Computed values

Crystal; Space group; Case; Functional; Remark; Result
PbZn4S5; I-4m2; -; DFT-PBEsol; -; CBM effective mass 0.75 m₀
Rb2AgHoF6; P4/mcc; -; SevenNet-0 (machine-learned potential); -; "frequency of the highest optical mode at Γ in the computed cell 505.4 cm^-1; E − E(I4/m ordering) 18.64 meV per atom"
Cu₂O₄Zn; I4₁/a, No. 88; -; DFT-PBEsol; doubtful; reciprocal of the direction-averaged inverse hole effective mass 3.641 m₀
As₈O₈STe₃; P4/mmm, No. 123; -; SG4; -; DOS near EF (about ±0.4 eV) 0.120 states/eV per atom
ordered Sn₀.₂Si₀.₈C; P3m1, No. 156; -; HSE12; -; computed minimum direct energy gap 3.549 eV
IrO2; R-3m; -; r2SCAN+D3(BJ); doubtful: the average over energy may be far from the value at the Fermi level itself, and can even change the other way; DOS near EF (about ±0.2 eV) 0.846 states/eV per atom
Ir5Co; Amm2; spins 90° spiral; AM05; doubtful; total energy relative to the calculation initialised with parallel magnetic moments 5.150 meV per Co atom
Sc4ZrCd5; P4/mmm; -; DFT-r2SCAN; -; mean atomic volume 21.8 Å³ per atom
At₂Cl₂Cs₂Pb; I4/mmm, No. 139; -; DFT-r2SCAN; -; computed minimum direct energy gap 2.703 eV
ZnGa₂S₄ (zinc thiogallate); P3̄m1, No. 164; -; rev-vdW-DF2; -; ΔEf -0.70 eV atom⁻¹
VS; P63mc; -; DFT-r2SCAN; doubtful; structural energy difference relative to the Pnma form 149.5 meV per atom
Hf3TiPt6; Amm2; +1% biaxial strain in the (001) plane; DFT-r2SCAN; -; mean atomic volume 17.3 Å³ per atom
HgSe₇Zn₆; R3m, No. 160; -; mTASK; -; CBM effective mass 0.17 m₀
Fe4Pd3Ni; I4/mmm; +0.8% biaxial strain in the (001) plane; SevenNet-l3i5 (machine-learned potential); -; mean atomic volume 13.5 Å³ per atom
AgPdSn₆; P1̄, No. 2; constrained to the PdNiSn₆ lattice; DFT-PBEsol; -; DOS near EF (about ±0.2 eV) 0.443 states/eV per atom
SiGe3N4O2; P1; -; DFT-r2SCAN; doubtful: two programs disagree under PBEsol; ΔEf -0.99 eV atom⁻¹